We ran r2SCAN+rVV10 on Cu2In2TiS4 [P42/mcm] and found that its theoretical density is 4.60 g/cm^3, its ΔE vs. competing phases is 127 meV/atom and its atomisation energy per atom is 4.14 eV atom⁻¹.